Relaxed structures from a DFT study of W at the coincidence interface of Rh(111) with N-terminated wurtzite AlN(000-1)

They can include metastable forms and reference structures, such as a clean host or a free molecule. Learned potentials proposed many of the starting structures, and made any amorphous part.

A slab (Al36N36Rh83W, net moment 6.1 μB), relaxed in r2SCAN with the first 30 atoms held:
156
Lattice="8.0621 4.6547 0 -8.0621 4.6547 0 0 0 36.51" pbc="T T F"
N -0.891 1.541 13.892
N -3.589 3.099 13.892
N 1.785 3.099 13.892
N -6.266 4.657 13.892
N -0.891 4.657 13.892
N 4.484 4.657 13.892
N -3.578 6.196 13.892
N 1.796 6.196 13.892
N -0.902 7.754 13.892
Al -2.676 1.566 14.522
Al 2.699 1.566 14.522
Al -0.02 3.099 14.522
Al 5.354 3.098 14.522
Al -2.675 4.632 14.522
Al 2.699 4.632 14.522
Al 0.012 6.221 14.522
Al 2.667 7.753 14.522
Al 0.012 9.287 14.522
Rh -0.451 0.773 16.915
Rh -4.474 3.101 16.915
Rh -1.79 3.099 16.866
Rh 0.9 3.101 16.915
Rh 3.584 3.099 16.866
Rh -5.821 5.422 16.915
Rh -3.138 5.429 16.915
Rh -0.447 5.422 16.915
Rh 2.237 5.428 16.915
Rh 4.928 5.422 16.915
Rh -1.787 7.756 16.915
Rh 0.897 7.754 16.866
N 0.001 3.099 6.497
N -2.686 7.754 6.497
N 2.688 7.754 6.497
N -2.686 4.651 6.665
N 2.688 4.651 6.666
N -5.374 6.203 6.666
N 0.001 6.203 6.665
N 5.376 6.203 6.665
N 0.001 9.306 6.666
Al -0.857 1.613 6.997
Al -3.657 3.099 6.997
Al 1.717 3.099 6.997
Al -6.232 4.586 6.997
Al -0.857 4.586 6.996
Al 4.518 4.586 6.997
Al -3.544 6.268 6.997
Al 1.83 6.267 6.997
Al -0.97 7.754 6.997
N -0.9 1.538 8.941
N -3.571 3.099 8.941
N 1.804 3.099 8.941
N -6.275 4.661 8.942
N -0.9 4.661 8.941
N 4.474 4.661 8.941
N -3.588 6.192 8.941
N 1.787 6.192 8.941
N -0.883 7.754 8.941
Al 0.001 3.099 9.47
Al -2.686 4.65 9.5
Al 2.689 4.65 9.5
Al -5.373 6.203 9.5
Al 0.001 6.203 9.5
Al 5.376 6.203 9.5
Al -2.687 7.754 9.47
Al 2.688 7.754 9.47
Al 0.001 9.305 9.5
N 0 3.099 11.398
N -2.685 4.649 11.414
N 2.689 4.65 11.414
N -5.373 6.204 11.414
N 0.002 6.204 11.414
N 5.377 6.204 11.414
N -2.688 7.754 11.398
N 2.687 7.754 11.398
N 0.002 9.304 11.414
Al -0.892 1.547 11.974
Al -3.586 3.099 11.974
Al 1.788 3.099 11.974
Al -6.267 4.651 11.974
Al -0.893 4.651 11.974
Al 4.482 4.651 11.974
Al -3.58 6.202 11.974
Al 1.795 6.202 11.974
Al -0.899 7.754 11.974
Rh -3.126 2.306 19.096
Rh -0.442 2.342 19.093
Rh 2.251 2.306 19.096
Rh -7.188 4.647 19.091
Rh -4.48 4.65 19.103
Rh -1.812 4.647 19.093
Rh 0.893 4.649 19.105
Rh 3.561 4.647 19.091
Rh 6.269 4.649 19.103
Rh -3.13 6.996 19.091
Rh -0.438 6.962 19.097
Rh 2.245 6.995 19.091
Rh -1.786 1.547 21.278
Rh 0.893 1.547 21.273
Rh -5.829 3.88 21.282
Rh -3.14 3.866 21.278
Rh -0.454 3.879 21.286
Rh 2.233 3.865 21.278
Rh 4.92 3.88 21.282
Rh -4.473 6.2 21.281
Rh -1.794 6.201 21.273
Rh 0.9 6.201 21.278
Rh 3.579 6.2 21.277
Rh -0.454 8.522 21.281
Rh -0.451 0.759 23.459
Rh -4.48 3.098 23.481
Rh -1.792 3.098 23.485
Rh 0.891 3.098 23.484
Rh 3.578 3.099 23.482
Rh -5.829 5.426 23.481
Rh -3.149 5.431 23.459
Rh -0.452 5.422 23.484
Rh 2.246 5.431 23.459
Rh 4.925 5.426 23.481
Rh -1.794 7.749 23.481
Rh 0.893 7.75 23.482
Rh -3.141 2.321 25.684
Rh -0.45 2.332 25.692
Rh 2.239 2.321 25.683
Rh -7.169 4.65 25.689
Rh -4.481 4.65 25.689
Rh -1.784 4.644 25.693
Rh 0.883 4.643 25.693
Rh 3.58 4.65 25.689
Rh 6.268 4.65 25.689
Rh -3.138 6.976 25.688
Rh -0.451 6.98 25.683
Rh 2.237 6.975 25.688
Rh -1.781 1.571 27.864
Rh 0.879 1.571 27.865
Rh -5.825 3.872 27.86
Rh -3.11 3.874 27.864
W -0.452 3.873 27.945
Rh 2.209 3.873 27.864
Rh 4.924 3.873 27.86
Rh -4.482 6.201 27.86
Rh -1.78 6.176 27.864
Rh 0.878 6.177 27.864
Rh 3.58 6.2 27.861
Rh -0.45 8.528 27.861
Rh -0.454 0.766 30.024
Rh -4.497 3.091 30.007
Rh -1.786 3.102 30.036
Rh 0.88 3.103 30.037
Rh 3.591 3.092 30.007
Rh -5.817 5.414 30.006
Rh -3.144 5.424 30.023
Rh -0.453 5.412 30.036
Rh 2.235 5.424 30.025
Rh 4.911 5.415 30.007
Rh -1.8 7.766 30.006
Rh 0.893 7.765 30.007

A slab (Al36N36Rh84W, net moment 3 μB), relaxed in r2SCAN with the first 30 atoms held:
157
Lattice="8.0621 4.6547 0 -8.0621 4.6547 0 0 0 36.51" pbc="T T F"
N -0.891 1.541 13.892
N -3.589 3.099 13.892
N 1.785 3.099 13.892
N -6.266 4.657 13.892
N -0.891 4.657 13.892
N 4.484 4.657 13.892
N -3.578 6.196 13.892
N 1.796 6.196 13.892
N -0.902 7.754 13.892
Al -2.676 1.566 14.522
Al 2.699 1.566 14.522
Al -0.02 3.099 14.522
Al 5.354 3.098 14.522
Al -2.675 4.632 14.522
Al 2.699 4.632 14.522
Al 0.012 6.221 14.522
Al 2.667 7.753 14.522
Al 0.012 9.287 14.522
Rh -0.451 0.773 16.915
Rh -4.474 3.101 16.915
Rh -1.79 3.099 16.866
Rh 0.9 3.101 16.915
Rh 3.584 3.099 16.866
Rh -5.821 5.422 16.915
Rh -3.138 5.429 16.915
Rh -0.447 5.422 16.915
Rh 2.237 5.428 16.915
Rh 4.928 5.422 16.915
Rh -1.787 7.756 16.915
Rh 0.897 7.754 16.866
W -4.478 4.651 5.47
N -5.3 3.228 6.313
N -2.835 4.651 6.313
N -5.3 6.074 6.313
N -0.009 3.082 6.549
N 5.385 3.116 6.521
N 2.709 4.651 6.549
N 8.044 4.651 6.521
N -0.009 6.22 6.549
N 5.385 6.186 6.521
Al -0.908 1.524 6.918
Al 1.752 3.168 6.93
Al -0.815 4.65 6.93
Al 4.508 4.651 6.919
Al 1.753 6.133 6.931
Al -0.909 7.778 6.919
Al -3.48 2.923 7.165
Al -6.473 4.651 7.165
Al -3.48 6.379 7.165
N 1.814 3.062 8.878
N -0.937 4.651 8.878
N 1.814 6.239 8.878
N -0.896 1.545 8.951
N -3.593 3.118 8.98
N -6.248 4.651 8.98
N 4.483 4.651 8.951
N -3.592 6.184 8.981
N -0.897 7.756 8.951
Al -0.004 3.09 9.422
Al 2.699 4.65 9.423
Al -0.004 6.211 9.423
Al 2.682 1.56 9.548
Al 5.393 3.13 9.493
Al -2.672 4.65 9.548
Al 8.028 4.65 9.492
Al 5.394 6.172 9.492
Al 2.681 7.742 9.548
N -2.687 1.552 11.416
N 0.004 3.107 11.378
N -2.683 4.649 11.433
N 2.68 4.65 11.378
N -5.374 6.205 11.433
N 0.006 6.195 11.378
N -2.689 7.751 11.416
N 2.686 7.752 11.433
N 0.005 9.304 11.416
Al -0.889 1.553 11.959
Al -3.581 3.093 11.989
Al 1.783 3.112 11.969
Al -6.276 4.653 11.989
Al -0.879 4.653 11.969
Al 4.473 4.653 11.959
Al -3.577 6.206 11.989
Al 1.786 6.187 11.969
Al -0.893 7.746 11.959
Rh -3.124 2.305 19.092
Rh -0.442 2.341 19.093
Rh 2.25 2.305 19.093
Rh -7.188 4.647 19.093
Rh -4.48 4.649 19.105
Rh -1.813 4.647 19.093
Rh 0.894 4.649 19.105
Rh 3.561 4.646 19.093
Rh 6.269 4.649 19.105
Rh -3.13 6.995 19.093
Rh -0.437 6.96 19.093
Rh 2.245 6.995 19.093
Rh -1.787 1.545 21.28
Rh 0.892 1.546 21.276
Rh -5.83 3.879 21.281
Rh -3.141 3.865 21.281
Rh -0.455 3.879 21.281
Rh 2.234 3.865 21.281
Rh 4.92 3.879 21.281
Rh -4.474 6.2 21.28
Rh -1.795 6.2 21.276
Rh 0.901 6.2 21.28
Rh 3.58 6.2 21.276
Rh -0.454 8.52 21.281
Rh -0.451 0.77 23.477
Rh -4.482 3.096 23.477
Rh -1.795 3.096 23.478
Rh 0.893 3.096 23.477
Rh 3.58 3.096 23.478
Rh -5.827 5.424 23.477
Rh -3.139 5.424 23.477
Rh -0.453 5.423 23.477
Rh 2.236 5.424 23.477
Rh 4.922 5.424 23.477
Rh -1.795 7.75 23.477
Rh 0.892 7.751 23.478
Rh -3.139 2.321 25.682
Rh -0.452 2.32 25.682
Rh 2.235 2.321 25.682
Rh -7.169 4.648 25.682
Rh -4.483 4.648 25.682
Rh -1.795 4.648 25.682
Rh 0.892 4.648 25.682
Rh 3.58 4.648 25.682
Rh 6.267 4.648 25.682
Rh -3.139 6.975 25.682
Rh -0.452 6.976 25.682
Rh 2.236 6.975 25.682
Rh -1.796 1.545 27.861
Rh 0.892 1.545 27.862
Rh -5.826 3.871 27.862
Rh -3.139 3.872 27.862
Rh -0.451 3.871 27.862
Rh 2.236 3.872 27.862
Rh 4.923 3.871 27.862
Rh -4.483 6.199 27.861
Rh -1.795 6.199 27.862
Rh 0.892 6.199 27.861
Rh 3.579 6.199 27.862
Rh -0.452 8.527 27.862
Rh -0.454 0.767 30.014
Rh -4.486 3.095 30.015
Rh -1.798 3.095 30.015
Rh 0.889 3.095 30.015
Rh 3.577 3.095 30.015
Rh -5.829 5.422 30.014
Rh -3.142 5.422 30.014
Rh -0.454 5.422 30.014
Rh 2.233 5.422 30.014
Rh 4.92 5.422 30.014
Rh -1.798 7.749 30.015
Rh 0.889 7.749 30.015
